Simulation summary

We ran r2SCAN meta-GGA on TiNb11 (Cmmm) and found that its 400–700 nm absorption cross section per volume of a sphere in water in the small-particle limit is 14 μm²/μm³ and its 700–1350 nm absorption cross section per volume of a sphere in water in the small-particle limit is 4.1 μm²/μm³.